Simulation summary

formula; case; functional; remark; bond length averaged over the stretching bonds [Å]
α-cristobalite SiO₂(101) surface with 4.9 single silanol groups per nm²; "band of the Si-O stretch of O bonded to Mg and Si (the higher in wavenumber of 2 such; one mode per cell) at the reacting site before the step Mg-O-H* + Hf(NMe2)4 → Mg-O-Hf(NMe2)3* + HNMe2 (earlier: MgCp2 binds at O-H and loses Cp as CpH, then H2O replaces the grafted group's Cp with OH, releasing CpH), in-plane cell area of 1.6 nm²"; DFT (PBEsol); other bonds also changed, which the equation doesn't show; 1.582